Computed values

We ran GGA-PBEsol on Si2CGe in #31 and found that its energy of formation is 0.14 eV/atom.
We ran GGA-PBE on Ti5Nb in Pmm2 and found that its density of states within about 0.2 eV of the Fermi level is 1.186 states/eV per atom.
When IrRhAg6 in #187 is calculated with PET-OMAD-S (machine-learned potential) (remark: without LO-TO splitting), the top optical phonon is 210 cm-1.
Measurements on AlP (F-43m) find a smallest direct gap of 3.63 eV (zincblende, 4 K, optical). When zinc-blende aluminum monophosphide is calculated with GGA-PBE, the calculated smallest direct gap is 3.244 eV.
We ran vdW-DF on MoSnS4 in #10 and found that its volume is 23.4 Å³/atom.
We ran PBEsol+D3(BJ) on B4AlNSb4 in #160 (remark: doubtful: it includes the strain energy of another functional's geometry) and found that its energy of formation is 0.16 eV/atom.
We ran GFN1-xTB (tight binding) on ordered Ge0.625Si0.375 in #156 (uniaxial strain ε = -1.6% along [11-20]) (remark: without LO-TO splitting) and found that its top optical phonon is 440 cm-1.
We ran rev-vdW-DF2 on SrCaGaTaO6 in #82 ((001) biaxial strain, ε = +2.4%) and found that its calculated band gap is 4.18 eV.